HISS gives HfRhCuAl (F-43m) a B0 of 174 GPa. Stillinger-Weber (force field) predicts that Cd3Hg2SSe4 (R3m) has a Hill-averaged shear modulus GH of 26.97 GPa, a VRH-averaged elastic modulus E of 69.42 GPa, an elastic stiffness constant C11 of 93.44 GPa, an elastic stiffness constant C12 of 35.87 GPa, an elastic stiffness constant C13 of 33.25 GPa and an elastic stiffness constant C33 of 96.72 GPa. DFT (r2SCAN) gives TaNi₆Cu (P6̄m2) a basal-plane ρe-ph at 300 K of 25.41 μΩ·cm, a ρph(300 K) along c of 27.26 μΩ·cm, an e-ph coupling constant of 0.119 and an average distance an electron travels between collisions at 300 K of 10.22 nm. HSEsol gives Zr4AgZn3 (P4/mmm) an electronic density of states near the Fermi level (within about 0.2 eV) of 0.449 states/eV per atom. hybrid DFT (HSE06) gives ordered HgSe₀.₇₅Te₀.₂₅ (R3m) (biaxially strained by -1.2% in the (112̄0) plane) a strain energy Es of 2.095 meV atom⁻¹ and an average of the two in-plane principal stresses (tension taken as positive) of -0.930 GPa. PET-MAD-S 1.6 (machine-learned potential) gives CsNaSeF₆ (P312) (biaxially strained by -2% in the (0001) plane) an atomic volume of 20 Å³/atom. hybrid DFT (HSE06) predicts that InGaBP₃ (Cm) has a computed energy gap of 1.2 eV. r²SCAN+SOC predicts that TiGa₂Al₃ (P4̄m2) has an atomic volume of 17 Å³/atom. MACE-MPA-0 (machine-learned potential) predicts that zincblende BeS (at p = 4.5 GPa) has an atomic volume of 14 Å³/atom. DFT (LDA) gives Pb₃CdS₂Se₂ (R3m) (applied [112̄0]–[11̄00] shear of +3.6%) a lowest Γ-point phonon frequency excluding acoustic modes (imaginary reported as negative) of 39.87 cm⁻¹. DFT (r2SCAN) predicts that RuRh₂Pt (P4/mmm) has an electronic density of states near the Fermi level (within about 0.2 eV) of 0.964 states/eV per atom, a mean Fermi velocity ⟨vF⟩ of 5.212 10⁵ m/s, a free-carrier plasma energy averaged over all directions of 7.758 eV, an in-plane Drude plasma frequency of 8.202 eV, an unscreened plasma frequency along c of 6.782 eV and a directionally averaged resistivity–mean free path product of 5.095 10⁻¹⁶ Ω m². DFT (LDA) predicts that cubic Laves phase YbCo₂ (biaxially strained by +1% in the (001) plane) (remark: 4f moments left out) has an electronic density of states near the Fermi level (within about 0.2 eV) of 1.432 states/eV per atom, a spin polarisation of the electronic states near the Fermi level of -60.48 % and a largest local spin magnetic moment μ_spin of 0.701 μB. DFT (LDA) gives LaCo₄Al₃ (R3̄m) (using the LaPt₄Al₃ cell parameters) an electronic density of states near the Fermi level (within about 0.2 eV) of 1.087 states/eV per atom. PET-OMat-S (machine-learned potential) predicts that WPd₃ (I4/mmm) (at p = 2.5 GPa) has an atomic volume of 15 Å³/atom. PBEsol+DMFT gives V₄MoC₄ (I4/m) a largest screened d-shell local moment in the paramagnetic phase of 0.135 μB, a max. d-shell μ_inst of 1.738 μB and a mass enhancement factor of 1.165. LAK predicts that TaSiC₂ (Pmn2₁) has an electronic density of states near the Fermi level (within about 0.2 eV) of 0.293 states/eV per atom.